First-principles data

formula, system, functional, remark, Arrhenius activation energy of the reaction from the adsorbed state (250 °C) [eV], log10 of the rate constant of the reaction from the adsorbed state in s⁻¹ (250 °C), log10 of the reverse rate constant in s⁻¹ (250 °C), log10 of the reaction probability per collision (250 °C)
amorphous InGaZnO4 with 6.9 OH per nm², "reaction O-H* + Ru(EtCp)2 → O-Ru(EtCp)* + EtCpH (Ru(EtCp)2 = bis(ethylcyclopentadienyl)ruthenium) at a full inhibitor layer of aniline (bound by aniline + OH* → C6H6N* + H2O; 4.3 per nm²), 1.16 nm² cell, gas at 10 Pa", transition-state theory on HSE06-D3(BJ)//r2SCAN+rVV10, not checked against measurements; a higher saddle may lie on the way; one patch of a glass that a learned potential made; the slab has a lower form; with estimated vibrations, 4.21, -27.9, 12.5, -39.3
amorphous SiO2 with 4.1×10¹⁴ OH/cm², "reaction O-H* + Ru(acac)2(CO)2 → O-Ru(acac)(CO)2* + Hacac (Ru(acac)2(CO)2 = bis(acetylacetonato)dicarbonylruthenium) at a full inhibitor layer of bis(dimethylamino)dimethylsilane (bound by SiMe2(NMe2)2 + H* → SiC4H12N* + C2H7N; 2.1 per nm²), 1.45 nm² cell, gas at 10 Pa", transition-state theory on optB88-vdW//r2SCAN+rVV10, "not checked against measurements; from a constrained structure, not a true saddle; one patch of a glass that a learned potential made; the slab has a lower form; the top may be a constrained point on the way into the layer; with estimated vibrations", 1.92, -7.8, 6.1, -17.0